Calculated properties

According to DFT-r2SCAN, RaAu2F8 (I-4) has a mean Bader basin volume (Ra) of 27.1 Å³, a mean Bader basin volume (Au) of 19.0 Å³ and a mean Bader basin volume (F) of 14.9 Å³.